Q: What does DFT-r2SCAN give for NbReSi in P-62m?
A: The Fermi-level DOS including spin-orbit effects is 0.71 per eV per atom.

Task: estimate the DFT-r2SCAN result for Mg5TaIr6 in Immm.
Answer: Fermi-level DOS including spin-orbit effects 0.34 per eV per atom and cohesive energy per atom with spin-orbit coupling (SOC) 5.04 eV atom⁻¹

Task: estimate the DFT-r2SCAN result for HfZrMnIr in F-43m.
Answer: Fermi-level DOS including spin-orbit effects 0.19 per eV per atom and cohesive energy per atom with spin-orbit coupling (SOC) 5.86 eV atom⁻¹

Task: estimate the DFT-r2SCAN result for TiPt9Ga2 in P4/mmm.
Answer: Fermi-level DOS including spin-orbit effects 0.55 per eV per atom

Task: estimate the DFT-r2SCAN result for Y12Co6Pb in Im-3.
Answer: Fermi-level DOS including spin-orbit effects 0.51 per eV per atom

Q: What does r²SCAN+rVV10 give for CsRb2CeI8 in P2/m?
A: The Fermi-level DOS including spin-orbit effects is 0.28 per eV per atom.

Task: estimate the DFT-r2SCAN result for Hf2AuAl3 in Fmmm.
Answer: Fermi-level DOS including spin-orbit effects 0.28 per eV per atom

Task: estimate the DFT-r2SCAN result for CaPd4ZnSb2 in R-3m.
Answer: Fermi-level DOS including spin-orbit effects 0.43 per eV per atom

Task: estimate the DFT-r2SCAN result for Ti4Sn2CP in P-3m1.
Answer: Fermi-level DOS including spin-orbit effects 0.53 per eV per atom

Q: What does r²SCAN+rVV10 give for Ni3IrTe8 in C2/m?
A: The Fermi-level DOS including spin-orbit effects is 0.44 per eV per atom.

Task: estimate the DFT-r2SCAN result for Ta4Rh3Pd9 in P-6m2.
Answer: Fermi-level DOS including spin-orbit effects 0.28 per eV per atom

Task: estimate the DFT-r2SCAN result for HfTaNi6 in P-6m2.
Answer: Fermi-level DOS including spin-orbit effects 0.40 per eV per atom and cohesive energy per atom with spin-orbit coupling (SOC) 5.53 eV atom⁻¹

Q: What does r²SCAN+rVV10 give for AgIn12Bi6 in R-3?
A: The Fermi-level DOS including spin-orbit effects is 0.42 per eV per atom.

Task: estimate the r²SCAN+rVV10 result for Ni2TiTe3 in P2_1/m.
Answer: Fermi-level DOS including spin-orbit effects 0.66 per eV per atom

Q: What does DFT-r2SCAN give for YHfRh in C2/m?
A: The Fermi-level DOS including spin-orbit effects is 0.64 per eV per atom and the cohesive energy per atom with spin-orbit coupling (SOC) is 5.75 eV atom⁻¹.

Task: estimate the DFT-r2SCAN result for Ta3Ru2Pt in Pmma.
Answer: Fermi-level DOS including spin-orbit effects 0.74 per eV per atom and cohesive energy per atom with spin-orbit coupling (SOC) 7.08 eV atom⁻¹